formula, space group, functional, result, measured
LiMg2AgC6, "Cm, monoclinic", r2SCAN, ρ_calc 2.52 g/cm^3; signed distance to the hull of all other phases (positive above) 433 meV per atom; cohesive energy per atom 5.00 eV per atom, -
Ta2Os, "I4/mmm, tetragonal", r2SCAN, ρ_calc 18.41 g/cm^3; cohesive energy per atom 8.36 eV per atom; density of states at the Fermi energy 0.58 per eV per atom, -
BaAl2Se4, Cccm, r2SCAN, ρ_calc 4.11 g/cm^3; signed distance to the hull of all other phases (positive above) -64 meV per atom; cohesive energy per atom 4.29 eV per atom, BaAl2Se4 (P4/nnc): density 4.18 g/cm³ (directly measured density)
rubidium hydroxide (RbOH), "Cmc2_1, orthorhombic", r2SCAN+rVV10, ρ_calc 3.73 g/cm^3; signed distance to the hull of all other phases (positive above) -195 meV per atom; cohesive energy per atom 3.46 eV per atom, RbOH (P21/m): density 3.2 g/cm³ (298 K)
Fe3Co5C, R3m, r2SCAN, ρ_calc 8.20 g/cm^3; cohesive energy per atom 4.89 eV per atom; density of states at the Fermi energy 0.701 per eV per atom, -
FeBe4Ga, "F-43m, cubic", r2SCAN, ρ_calc 4.91 g/cm^3; signed distance to the hull of all other phases (positive above) 46 meV per atom; cohesive energy per atom 3.85 eV per atom; density of states at the Fermi energy 0.28 per eV per atom, -
CsLaAl4Si4, "P-3m1, trigonal", r2SCAN, ρ_calc 3.36 g/cm^3; signed distance to the hull of all other phases (positive above) 17 meV per atom; cohesive energy per atom 4.01 eV per atom; density of states at the Fermi energy 0.31 per eV per atom, -
EuIr2P2, I4/mmm, r2SCAN, ρ_calc 11.03 g/cm^3; signed distance to the hull of all other phases (positive above) 127 meV per atom; cohesive energy per atom 5.60 eV per atom; density of states at the Fermi energy 0.40 per eV per atom, -
Ba2EuSbO6, "R-3, rhombohedral", r2SCAN, ρ_calc 6.95 g/cm^3; signed distance to the hull of all other phases (positive above) -113 meV per atom; cohesive energy per atom 5.33 eV per atom, Ba2EuSbO6 (Fm-3m): density 6.996 g/cm³
TbSbTe, "P4/nmm, tetragonal", PBE, ρ_calc 7.93 g/cm^3; signed distance to the hull of all other phases (positive above) -66 meV per atom; density of states at the Fermi energy 0.25 per eV per atom, -
NbSeBr3, "P2/c, monoclinic", r2SCAN+rVV10, ρ_calc 4.83 g/cm^3; signed distance to the hull of all other phases (positive above) -5 meV per atom; cohesive energy per atom 3.77 eV per atom, -
lithium orthoplumbate (Li4PbO4), "Cmcm, orthorhombic", r2SCAN, ρ_calc 5.05 g/cm^3; signed distance to the hull of all other phases (positive above) -13 meV per atom; cohesive energy per atom 4.00 eV per atom, density 4.98 g/cm³ (orthorhombic)
Ac2NiAlO6, I4/mmm, r2SCAN+U, ρ_calc 8.97 g/cm^3; signed distance to the hull of all other phases (positive above) 38 meV per atom, -
RbKO, "P-62m, hexagonal", r2SCAN, ρ_calc 3.67 g/cm^3; cohesive energy per atom 2.57 eV per atom, -
BaFeO3, "C2/c, monoclinic", r2SCAN+U, ρ_calc 5.63 g/cm^3; signed distance to the hull of all other phases (positive above) 72 meV per atom, BaFeO3 (perovskite type): density 6.303 g/cm³ (X-ray cell volume)
LaCoNiB2, "I-4m2, tetragonal", r2SCAN, ρ_calc 7.00 g/cm^3; signed distance to the hull of all other phases (positive above) 37 meV per atom; cohesive energy per atom 5.57 eV per atom; density of states at the Fermi energy 0.37 per eV per atom, -
Ca5LaC2, "P4/nmm, tetragonal", r2SCAN, ρ_calc 2.26 g/cm^3; cohesive energy per atom 3.83 eV per atom; density of states at the Fermi energy 0.91 per eV per atom, -
Li3Mn2In3O8, "P-4m2, tetragonal", r2SCAN+U, ρ_calc 5.79 g/cm^3; signed distance to the hull of all other phases (positive above) 20 meV per atom, -
Ba3Mo4O13, "I4/mmm, tetragonal", r2SCAN, ρ_calc 6.21 g/cm^3; signed distance to the hull of all other phases (positive above) 131 meV per atom; cohesive energy per atom 5.79 eV per atom; density of states at the Fermi energy 0.18 per eV per atom, -
SrZnSbF, P4/nmm, PBE, ρ_calc 5.43 g/cm^3; signed distance to the hull of all other phases (positive above) 3 meV per atom; cohesive energy per atom 3.42 eV per atom; density of states at the Fermi energy 0.05 per eV per atom, -
RbVI3, "P6_3/mmc, hexagonal", r2SCAN, ρ_calc 4.44 g/cm^3; signed distance to the hull of all other phases (positive above) 4 meV per atom; cohesive energy per atom 3.05 eV per atom, -
CuGaSi2As4, "Pmn2_1, orthorhombic", r2SCAN, ρ_calc 4.83 g/cm^3; cohesive energy per atom 3.62 eV per atom, -
K4Cu2Sb3Te8, R3m, r2SCAN, ρ_calc 4.93 g/cm^3; signed distance to the hull of all other phases (positive above) 26 meV per atom; cohesive energy per atom 2.73 eV per atom; density of states at the Fermi energy 0.24 per eV per atom, -
Sc3NiAlSi4, "Cmmm, orthorhombic", r2SCAN, ρ_calc 3.65 g/cm^3; signed distance to the hull of all other phases (positive above) 58 meV per atom; cohesive energy per atom 5.03 eV per atom; density of states at the Fermi energy 0.50 per eV per atom, -